Simulation summary

Task: estimate the HSE06 (partly with r2SCAN force constants) + T-matrix result for a Sb_{Zn} center in wurtzite ZnO (net charge: +2, unpaired electrons: 1) (remark: not checked against measurements; the defect's scattering is probably a little low; a charged defect's resonance can depend on the cell's size; leaves out scattering by the defect's spin or reorientation).
Answer: lowest resonant phonon-scattering frequency (sharp or broad, from the scattering phase shifts) 1.3 THz

Q: What does HSE06 (partly with r2SCAN force constants) + T-matrix give for a Cu_{i} center in c-BN (in the q = -1 charge state) (remark: not checked against measurements; the defect's scattering is probably a little low; a charged defect's resonance can depend on the cell's size; from a small supercell, whose images affect the defect strongly)?
A: The lowest resonant phonon-scattering frequency (sharp or broad, from the scattering phase shifts) is 5.3 THz.

Task: estimate the r2SCAN + T-matrix result for Ga on C's site in 3C-SiC (F-43m) (charge +1, 2 unpaired electrons) (remark: not checked against measurements; the defect's scattering is probably a little low; a charged defect's resonance can depend on the cell's size; leaves out scattering by the defect's spin or reorientation; rough, as its electronic state depends on the k-points).
Answer: lowest resonant phonon-scattering frequency (sharp or broad, from the scattering phase shifts) 4.0 THz

Task: estimate the HSE06 (partly with r2SCAN force constants) + T-matrix result for Bi on As's site in zinc-blende InAs (F-43m) (neutral) (remark: not checked against measurements).
Answer: lowest resonant phonon-scattering frequency (sharp or broad, from the scattering phase shifts) 1.3 THz

Q: What does PBEsol (partly with r2SCAN force constants) + T-matrix give for a La_{C} center in C (Fd-3m, No. 227) (zero net charge, N↑ − N↓ = 1) (remark: not checked against measurements; leaves out scattering by the defect's spin or reorientation; rough, as its electronic state depends on the k-points; the force constants are rough; sensitive to a small gap between the defect's levels)?
A: The lowest resonant phonon-scattering frequency (sharp or broad, from the scattering phase shifts) is 4.3 THz.

Q: What does r2SCAN + T-matrix give for a Co_{Mg} center in periclase (MgO) (neutral defect with 3 unpaired electrons) (remark: not checked against measurements; leaves out scattering by the defect's spin or reorientation)?
A: The lowest resonant phonon-scattering frequency (sharp or broad, from the scattering phase shifts) is 6.2 THz.

Q: What does PBEsol (partly with r2SCAN force constants) + T-matrix give for a Gd_{Ga} center in zinc-blende GaAs (charge-neutral) (remark: not checked against measurements; from a small supercell, whose images affect the defect strongly)?
A: The lowest resonant phonon-scattering frequency (sharp or broad, from the scattering phase shifts) is 1.1 THz.

Q: What does r2SCAN + T-matrix give for a La_{Al} center in zinc-blende AlP (F-43m, No. 216) (charge-neutral) (remark: not checked against measurements)?
A: The lowest resonant phonon-scattering frequency (sharp or broad, from the scattering phase shifts) is 1.3 THz.

Q: What does HSE06 (partly with r2SCAN force constants) + T-matrix give for a Fe_{Si} center in beta-Si3N4 (defect charge -1, spin magnetic moment 5 μB) (remark: not checked against measurements; the defect's scattering is probably a little low; a charged defect's resonance can depend on the cell's size; leaves out scattering by the defect's spin or reorientation; this method makes the pure crystal's conductivity far too high)?
A: The lowest resonant phonon-scattering frequency (sharp or broad, from the scattering phase shifts) is 5.3 THz.

Q: What does r2SCAN + T-matrix give for a Hf_{Al} center in sapphire (Al2O3) (in the q = -1 charge state) (remark: not checked against measurements; the defect's scattering is probably a little low; a charged defect's resonance can depend on the cell's size)?
A: The lowest resonant phonon-scattering frequency (sharp or broad, from the scattering phase shifts) is 3.5 THz.

Q: What does PBEsol (partly with r2SCAN force constants) + T-matrix give for a Co_{Al} center in wurtzite AlN (P6_3mc, No. 186) (in the q = +2 charge state) (remark: not checked against measurements; the defect's scattering is probably a little low; a charged defect's resonance can depend on the cell's size; from a small supercell, whose images affect the defect strongly)?
A: The lowest resonant phonon-scattering frequency (sharp or broad, from the scattering phase shifts) is 5.8 THz.

Task: estimate the PBEsol (partly with r2SCAN force constants) + T-matrix result for a vacant O lattice site in β-Ga2O3 (four-coordinate oxygen site, q = 0) (remark: not checked against measurements; a lower structure may have been missed; this charge state may not be the stable one).
Answer: lowest resonant phonon-scattering frequency (sharp or broad, from the scattering phase shifts) 2.4 THz

Q: What does r2SCAN + T-matrix give for a C_{Sb} center in AlSb (F-43m, No. 216) (in the q = -1 charge state) (remark: not checked against measurements; the defect's scattering is probably a little low; a charged defect's resonance can depend on the cell's size)?
A: The lowest resonant phonon-scattering frequency (sharp or broad, from the scattering phase shifts) is 3.1 THz.

Task: estimate the r2SCAN + T-matrix result for a H_{O} center in wurtzite BeO (charge state -1, H relaxed off-center, resembling an interstitial–vacancy pair) (remark: not checked against measurements; the defect's scattering is probably a little low; a charged defect's resonance can depend on the cell's size).
Answer: lowest resonant phonon-scattering frequency (sharp or broad, from the scattering phase shifts) 7.3 THz

Q: What does PBEsol (partly with r2SCAN force constants) + T-matrix give for Cr on B's site in zinc-blende BP (F-43m) (charge -1) (remark: not checked against measurements; from a small supercell, whose images affect the defect strongly)?
A: The lowest resonant phonon-scattering frequency (sharp or broad, from the scattering phase shifts) is 4.9 THz.

Task: estimate the PBEsol (partly with r2SCAN force constants) + T-matrix result for a S_{As} center in zinc-blende AlAs (in the q = +1 charge state) (remark: not checked against measurements; the defect's scattering is probably a little low; a charged defect's resonance can depend on the cell's size).
Answer: lowest resonant phonon-scattering frequency (sharp or broad, from the scattering phase shifts) 4.0 THz

Q: What does r2SCAN + T-matrix give for a Sn_{P} center in ZB InP (in the q = -1 charge state) (remark: not checked against measurements; the defect's scattering is probably a little low; a charged defect's resonance can depend on the cell's size)?
A: The lowest resonant phonon-scattering frequency (sharp or broad, from the scattering phase shifts) is 1.5 THz.

Task: estimate the HSE06 (partly with r2SCAN force constants) + T-matrix result for a Fe_{i} center in zinc-blende Ge0.5Si0.5 (ordered structure, neutral charge state, 2 unpaired electrons) (remark: not checked against measurements; leaves out scattering by the defect's spin or reorientation; from a small supercell, whose images affect the defect strongly; the real, disordered material conducts heat much less well).
Answer: lowest resonant phonon-scattering frequency (sharp or broad, from the scattering phase shifts) 4.7 THz

Task: estimate the HSE06 (partly with r2SCAN force constants) + T-matrix result for a vanadium dopant on a Sn site in cassiterite (SnO2) (in the q = +1 charge state) (remark: not checked against measurements; the defect's scattering is probably a little low; a charged defect's resonance can depend on the cell's size; the change in the bonds probably reaches beyond the atoms calculated; rough, as an atom is too loosely held to be harmonic).
Answer: lowest resonant phonon-scattering frequency (sharp or broad, from the scattering phase shifts) 0.83 THz

Task: estimate the PBEsol (partly with r2SCAN force constants) + T-matrix result for a P_{Hf} center in monoclinic HfO2 (charge state +1, P relaxed off-center) (remark: not checked against measurements; the defect's scattering is probably a little low; a charged defect's resonance can depend on the cell's size; the host's anharmonic force constants fit less well than usual).
Answer: lowest resonant phonon-scattering frequency (sharp or broad, from the scattering phase shifts) 2.2 THz

Task: estimate the HSE06 (partly with r2SCAN force constants) + T-matrix result for a P_{Ge} center in tetragonal GeO2 (in the q = +1 charge state) (remark: not checked against measurements; the defect's scattering is probably a little low; a charged defect's resonance can depend on the cell's size).
Answer: lowest resonant phonon-scattering frequency (sharp or broad, from the scattering phase shifts) 6.2 THz

Q: What does r2SCAN + T-matrix give for a Ni_{i} center in zinc-blende BAs (charge-neutral) (remark: not checked against measurements; rough, as an atom is too loosely held to be harmonic)?
A: The lowest resonant phonon-scattering frequency (sharp or broad, from the scattering phase shifts) is 1.6 THz.

Task: estimate the r2SCAN + T-matrix result for a Si_{In} center in bixbyite In2O3 (Ia-3, No. 206) (In site with S6 symmetry, charge state +1) (remark: not checked against measurements; the defect's scattering is probably a little low; a charged defect's resonance can depend on the cell's size).
Answer: lowest resonant phonon-scattering frequency (sharp or broad, from the scattering phase shifts) 4.0 THz

Task: estimate the HSE06 (partly with r2SCAN force constants) + T-matrix result for a Br_{O} center in ZnInGaO4 (R3m, No. 160) (ordered arrangement assumed, charge q = +1, O-site local environment: 1 × Ga, 3 × Zn) (remark: not checked against measurements; the defect's scattering is probably a little low; a charged defect's resonance can depend on the cell's size; the real, disordered material conducts heat much less well).
Answer: lowest resonant phonon-scattering frequency (sharp or broad, from the scattering phase shifts) 2.1 THz